formula; symmetry; system; theory; remark; result
PdNi3PtZr; R3m; -; PBEsol; -; E_form -0.5 eV atom⁻¹
MgZr2; C2/m; (10-11) surface, 10.9 Å film; MGGAC; -; calculated band gap 0.0 eV
GaCoGe; P4/nmm; -; HSE06; -; net magnetization 0.3 μB per atom
InRh5Ta4; P4/mmm; -; r2SCAN; -; volume per atom 16 Å³ per atom
AlInBP3; Pmn21; tin incorporated on the indium sublattice, substituted fraction x = 1/4; r2SCAN; doubtful; energy of substitution 1.2 eV
InAlAsSb; Pmmn; neutral Al-on-Sb antisite, 32-atom cell; MS-PBEl; -; density of electronic states g(E) within roughly 0.4 eV on either side of the Fermi level 0.378 states/eV per atom
chalcopyrite silver indium sulfide; -; chromium incorporated on the silver sublattice, substituted fraction x = 1/8; r2SCAN; -; "a-axis length 5.884 angstrom; unit cell dimension c 11.33 angstrom; average distance from the dopant site to its 4 nearest neighbors 2.471 angstrom; volume change per atom -0.393 %"
Zn2SeTe; Cm; -; r2SCAN; -; "a-axis length 13.80 angstrom; cell length b 4.174 angstrom; unit cell dimension c 7.207 angstrom; lattice parameter β (conventional cell) 100.2 deg"